Computed values

orthorhombic Sc2NbCrC3 (space group Cmcm, orthorhombic), (001) slab, spin polarization neglected / r2SCAN / surface energy: 1.65 J m⁻²